{"compound": "cubic cobalt disilicide", "space_group": "No. 225", "system": "free-standing (110) slab, 1.13 nm thick,, slab of 6 atomic layers, ordered H adlayer (5 atoms/nm²) on the top surface", "method": "RPBE on rescaled r2SCAN geometries", "remark": "not checked against measurements", "adsorption energy per H atom (against ½ H2, negative if bound, without zero-point energy) [eV]": -0.11}
{"compound": "AlN (P63mc) with In on 2.78% of the Al sites (1.3×10²¹ cm⁻³)", "system": "periodic array of neutral dopants, at the undoped r2SCAN lattice, no spin-orbit coupling", "method": "LAK on r2SCAN geometries", "remark": "not checked against measurements", "number of free carriers per dopant in the host's bands": 0.00}
{"compound": "adsorbed Ni(CH2CHCH2)2 on Al-terminated NiAl(100)", "method": "RPBE//rev-vdW-DF2", "remark": "the same calculation in rev-vdW-DF2 missed its lab check", "adsorption energy (negative if bound) [eV]": -2.12, "formation energy (against Ni(s), CH4(g) and H2(g)) [eV]": 5.64}
{"compound": "hexagonal tantalum nitride", "space_group": "No. 187", "system": "Ca diffusing by the vacancy mechanism, on the Ta sublattice, in a pair with one Ta vacancy", "method": "DFT-r2SCAN", "remark": "this method missed its lab check; a structure wasn't relaxed in its final electronic state", "activation energy of diffusion at a fixed vacancy concentration [eV]": 3.00}
{"compound": "Ge(111), with one F on each top Ge atom", "system": "etch step (*Ge)GeF3 + H2O(g) → *GeH + GeF3(OH)(g) (H2O breaking the last Ge-Ge back bond; once the site has reacted with 2 F2), 1.25 nm² cell", "method": "transition-state theory on rev-vdW-DF2//r2SCAN+rVV10", "remark": "r2SCAN+rVV10 missed its lab check on barriers; a higher saddle may lie on the way; an adsorbed atom starts beneath the surface; other bonds change too", "log10 of the rate of crossing the barrier in s⁻¹ (from the gas at 1 Torr, per free site, 25 °C)": 0.5, "log10 of the rate of crossing the barrier in s⁻¹ (from the gas at 1 Torr, per free site, 250 °C)": 1.1, "log10 of the rate of crossing the barrier in s⁻¹ (from the gas at 1 Torr, per free site, 600 °C)": 1.5, "log10 of the rate constant of crossing the barrier in s⁻¹ (from the adsorbed state, 25 °C)": 2.1, "log10 of the rate constant of crossing the barrier in s⁻¹ (from the adsorbed state, 250 °C)": 7.1, "log10 of the rate constant of crossing the barrier in s⁻¹ (from the adsorbed state, 600 °C)": 9.8}
{"compound": "amorphous In-Zn oxide (In:Zn = 2:1)", "system": "In atom (bonded to 6 O at 2.08 to 2.32 Å), defect-free, quenched sample 5", "method": "LAK on r2SCAN geometries", "remark": "such values missed their lab check, which had only other elements; a learned potential made the glass", "quadrupole coupling C_Q of ¹¹⁵In [MHz]": -198}
{"compound": "Ga dangling bond (backed by two As and one O) with added NH2 near the interface of Al2O3 on Ga-terminated GaAs(001)", "system": "0.7 Å deep in GaAs, from interface 1 at its cation-terminated top (001) face bordering Al2O3", "method": "DFT-r2SCAN", "remark": "one site in one model; the passivant also bonds to other atoms; this method missed its lab check", "N-H bond length (charge state 0) [Å]": 1.017, "harmonic N-H stretch wavenumber (charge state 0) [cm-1]": 3462, "anharmonic N-H stretch wavenumber (charge state 0) [cm-1]": 3305, "harmonic N-D stretch wavenumber (charge state 0) [cm-1]": 2529, "anharmonic N-D stretch wavenumber (charge state 0) [cm-1]": 2445}
{"compound": "thallium-doped P6₃mc ZnO with 1.39% substitution on the zinc sublattice (5.9×10²⁰ dopant atoms/cm³)", "system": "neutral dopants in a periodic supercell, undoped r2SCAN lattice parameters, without SOC", "method": "TASK on r2SCAN geometries", "remark": "not checked against measurements; its carriers are neither clearly free nor bound; the conduction band edge is ill-defined", "shift on doping of the lowest level into which the conduction band edge splits (majority spin) [eV]": -0.703, "spectral weight of the lowest level into which the conduction band edge splits (majority spin) [%]": 46, "shift on doping of the second-lowest level into which the conduction band edge splits (majority spin) [eV]": 0.417, "spectral weight of the second-lowest level into which the conduction band edge splits (majority spin) [%]": 53}
{"compound": "MgSiO3 (amorphous)", "system": "reaction Si-O + H2 → Si-H + H-O of one molecule with one Si-O bond, single reaction site chosen for low E_product, 1.62 Å bond, first shell of attacked Si: 4 O, of leaving O: 1 Si and 2 Mg, θ at O = 91° and 170° relative to the bond", "method": "transition-state theory on r2SCAN+rVV10", "remark": "not checked against measurements; a learned potential made the glass; other bonds change too; may be several orders of magnitude too high; the search is unsure in glasses with a metal; includes the molecule's move from another atom, where it may react more easily; no tunnelling or back reaction", "log10 of the rate constant in s⁻¹ (once the molecule is beside the bond, 25 °C)": -19.5}
{"compound": "t-Hf0.5Zr0.5O2:Ba (P42/nmc) with 3.12% Ba on the cation sublattice and 1.56% charge-compensating V_O on the O sublattice", "system": "in-plane lattice fixed to the polar phase's (111) plane at +2% biaxial strain, most stable orientation of this phase, one Zr16Hf15BaO63 special quasirandom structure", "method": "DFT-r2SCAN", "remark": "the same calculation in r2SCAN+rVV10 missed its lab check; the tetragonal cell is distorted, and is tetragonal only on average", "energy relative to the polar Pca21 film [meV per formula unit]": 36.8}
{"compound": "clean Rh(111) surface", "system": "band of the antisymmetric C-H stretch of CH3 bonded to N (2 modes per cell) at the reacting site after the step SiMe3(NMe2) → SiMe3* + NMe2*, 1.0 nm² surface cell", "method": "r2SCAN+rVV10", "remark": "not checked against measurements; the product may have lower forms", "infrared intensity (per cell, field normal to the surface) [km/mol]": 0.6}
{"compound": "tetragonal titanium trialuminide", "space_group": "No. 139", "system": "W diffusing by the vacancy mechanism, begun from W on an Al site and an Al vacancy, lowest pair configuration with W relocated to an Ti site", "method": "optB86b-vdW on r2SCAN geometries", "remark": "the same calculation in r2SCAN missed its lab check; a lower, disordered structure isn't counted; an upper bound", "activation energy of diffusion at a fixed vacancy concentration [eV]": 0.78}